Simulation summary

Calculations on monoclinic Mg$_{2}$TaN$_{3}$ (C2/c, no. 15) (ε_[010] = +1.5%, uniaxial) with mBEEF yield a hole mass (harmonic mean over directions) of 0.609 m_e, an energy relative to the unstrained cell of 0.986 meV/atom and a uniaxial stress, positive in tension of 1.995 GPa. With PBEsol+D3, we obtain for cubic Kr (Fm$\bar{3}$m, no. 225) (at 6 gigapascals) (remark: doubtful) a hole mass (harmonic mean over directions) of 0.954 m_e. With GGA-PBEsol, we obtain for spinel ZnGa$_{2}$O$_{4}$ (ε_[001] = +0.8%, uniaxial) (remark: doubtful) a hole mass (harmonic mean over directions) of 1.617 m_e. Calculations on monoclinic AlNF (C2/m, no. 12) (lattice parameters set to InNF values) with TASK yield a hole mass (harmonic mean over directions) of 0.605 m_e. With GGA-PBEsol, we obtain for trigonal Cs$_{3}$Na$_{3}$Sb$_{2}$ (P3m1, no. 156) (remark: doubtful: the gap is so narrow that the bands may be inverted) a hole mass (harmonic mean over directions) of 2.494 m_e. Calculations on SbAsSe4 (P-1) with GLLB-SC (remark: doubtful) yield a hole mass (harmonic mean over directions) of 1.500 m_e. Calculations on monoclinic Na$_{2}$LaScTe$_{4}$ (P2/m, no. 10) with GGA-PBEsol yield a hole mass (harmonic mean over directions) of 0.363 m_e, a shear modulus (Hill average) of 17.92 GPa, a Young's modulus (Hill average) of 45.22 GPa, a Poisson's ratio (Hill average) of 0.261 and a longitudinal speed of sound in a polycrystal of 3.343 km/s. Calculations on orthorhombic LiTaO$_{3}$ (Pnma, no. 62) (at 3 gigapascals) with r²SCAN (remark: doubtful) yield a hole mass (harmonic mean over directions) of 3.512 m_e.